At the r²SCANh level, SrZn2O3 (Pmn21) shows an atomic volume of 13.7 Å³/atom.

At the DFT-r2SCAN level, VReO₄ (Cmmm, #65) shows an atomic volume of 10.4 Å³/atom.

According to r²SCAN+rVV10, HoSnBi (Cmcm) has an atomic volume of 27.2 Å³/atom.

According to DFT-r2SCAN, Y₄Ti₃O₁₂ (P1, #1) has an atomic volume of 12.4 Å³/atom.